Calculations on trigonal Cs2PdC2 (No. 164) with GGA-PBEsol yield a K0 of 33 GPa.
Calculations on tetragonal Sr2ZnN2 (No. 139) with GLLB-SC yield a CBM effective mass of 0.43 m_e.
With GGA-PBEsol, we obtain for tetragonal ScGaAl2N4 (No. 99) (remark: doubtful) a CBM effective mass of 0.22 m_e.
With r²SCAN, we obtain for zinc-blende ZnO (-1.2% [110] uniaxial strain) a directional harmonic mean hole mass ⟨1/mh*⟩⁻¹ of 0.511 m_e, a strain energy per atom of 0.590 meV per atom and a σ (uniaxial, tension positive) of -1.444 GPa. When unstrained ZnO (P63mc) is measured, the hole mass is 0.59 m_e (overall value).